Calculated properties

r2SCAN predicts that PdGe4 (space group P3121) has a C44 of 39.58 GPa, a Poisson's ratio (Voigt–Reuss–Hill average) of 0.320, a polycrystalline longitudinal elastic wave velocity v_l of 4.345 km s⁻¹, an aggregate shear-wave velocity V_S of 2.236 km s⁻¹ and a Debye characteristic temperature from elastic data of 283.4 K. r²SCAN+D3(BJ) predicts that C7H3F2P (space group P2_1/m) has an a-axis lattice constant of 3.851 Å, a b lattice parameter of 7.661 Å, a cell length c of 11.47 Å, a mass density of 1.532 g/cm3, an average nearest-neighbor distance of 1.248 Å and a β (conventional cell) of 90.17 deg.